Computed values

With DFT-r2SCAN, we obtain for PdIn2 (Fddd) a resistivity times mean free path along worst axis of 20.1 ×10⁻¹⁶ Ω m².

Calculations on CaLa4Bi5 (Immm) with r2SCAN+rVV10 yield a resistivity times mean free path along worst axis of 56.8 ×10⁻¹⁶ Ω m².

With DFT-r2SCAN, we obtain for CaPdAs (Pnma) a resistivity times mean free path along worst axis of 30.8 ×10⁻¹⁶ Ω m².

With DFT-r2SCAN, we obtain for TaNbB4 (Immm) a resistivity times mean free path along worst axis of 7.46 ×10⁻¹⁶ Ω m².

With DFT-r2SCAN, we obtain for Hf5FeSb2 (I4/mcm) a resistivity times mean free path along worst axis of 31.8 ×10⁻¹⁶ Ω m² and a spin polarisation of current of -18 %.

Calculations on Ba2Ga2As2P (C2/m) with r2SCAN+rVV10 yield a resistivity times mean free path along worst axis of 363 ×10⁻¹⁶ Ω m².

Calculations on Ba2Mg6In (C2/m) with DFT-r2SCAN yield a resistivity times mean free path along worst axis of 25.1 ×10⁻¹⁶ Ω m².

Calculations on ScNi3Ge2 (P6/mmm) with DFT-r2SCAN yield a resistivity times mean free path along worst axis of 17.9 ×10⁻¹⁶ Ω m² and a spin polarisation of current of -7 %.

With r2SCAN+rVV10, we obtain for SrLa2Se3 (P-3m1) a resistivity times mean free path along worst axis of 96.1 ×10⁻¹⁶ Ω m².

With DFT-r2SCAN, we obtain for YPtGe (P-6m2) a resistivity times mean free path along worst axis of 21.8 ×10⁻¹⁶ Ω m².

With DFT-r2SCAN, we obtain for Au4Be3 (I4/mmm) a resistivity times mean free path along worst axis of 24.4 ×10⁻¹⁶ Ω m².

With DFT-r2SCAN, we obtain for Ba3Ca2Ag2 (C2/m) a resistivity times mean free path along worst axis of 29.7 ×10⁻¹⁶ Ω m² and a spin polarisation of current of 10 %.

Calculations on Ag4Cl6F (C2) with r2SCAN+rVV10 yield a resistivity times mean free path along worst axis of 74.5 ×10⁻¹⁶ Ω m².

With DFT-r2SCAN, we obtain for SrMg5Ge2 (Immm) a resistivity times mean free path along worst axis of 54.5 ×10⁻¹⁶ Ω m².

With DFT-r2SCAN, we obtain for SrRh4P2 (P42/mnm) a resistivity times mean free path along worst axis of 24.7 ×10⁻¹⁶ Ω m².

With r2SCAN+rVV10, we obtain for In9SnTe6 (I4/m) a resistivity times mean free path along worst axis of 85.8 ×10⁻¹⁶ Ω m².

Calculations on Mg4CoIn (Immm) with DFT-r2SCAN yield a resistivity times mean free path along worst axis of 52.1 ×10⁻¹⁶ Ω m².

With DFT-r2SCAN, we obtain for MgPdZn2Ga (Cmcm) a resistivity times mean free path along worst axis of 16.5 ×10⁻¹⁶ Ω m².

With r2SCAN+U, we obtain for Pa2NpO6 (P-3m1) a resistivity times mean free path along worst axis of 640 ×10⁻¹⁶ Ω m² and a spin polarisation of current of 100 %.

With DFT-r2SCAN, we obtain for BaCaCu10 (Pmmm) a resistivity times mean free path along worst axis of 19.1 ×10⁻¹⁶ Ω m².

Calculations on Zr2Co2Ir2ZnIn (P-4m2) with DFT-r2SCAN yield a resistivity times mean free path along worst axis of 21.5 ×10⁻¹⁶ Ω m².

Calculations on CaLa2In (P4/mmm) with DFT-r2SCAN yield a resistivity times mean free path along worst axis of 50.4 ×10⁻¹⁶ Ω m².

With DFT-r2SCAN, we obtain for AgIrO4 (P-1) a resistivity times mean free path along worst axis of 131 ×10⁻¹⁶ Ω m².

With DFT-r2SCAN, we obtain for Y2AuSi (P21/m) a resistivity times mean free path along worst axis of 43.6 ×10⁻¹⁶ Ω m².

With DFT-r2SCAN, we obtain for Zr2Zn (I4/mmm) a resistivity times mean free path along worst axis of 16.7 ×10⁻¹⁶ Ω m².

With DFT-r2SCAN, we obtain for SrCo2GeN (Cmcm) a resistivity times mean free path along worst axis of 31.2 ×10⁻¹⁶ Ω m².

Calculations on Ti6IrN4 (Cmcm) with DFT-r2SCAN yield a resistivity times mean free path along worst axis of 20.2 ×10⁻¹⁶ Ω m².

With DFT-r2SCAN, we obtain for La3Ni2Pt13 (P6/mmm) a resistivity times mean free path along worst axis of 14.6 ×10⁻¹⁶ Ω m² and a spin polarisation of current of 3 %.

Calculations on Ti4TaRh3 (P4/mmm) with DFT-r2SCAN yield a resistivity times mean free path along worst axis of 23.7 ×10⁻¹⁶ Ω m².

With DFT-r2SCAN, we obtain for Ti4Nb3Al (P4/mmm) a resistivity times mean free path along worst axis of 14.0 ×10⁻¹⁶ Ω m².

Calculations on Y3ZrCu4 (P4/mmm) with DFT-r2SCAN yield a resistivity times mean free path along worst axis of 38.3 ×10⁻¹⁶ Ω m² and a spin polarisation of current of -16 %.

Calculations on LaAu3Ga3 (Pmmn) with DFT-r2SCAN yield a resistivity times mean free path along worst axis of 21.8 ×10⁻¹⁶ Ω m².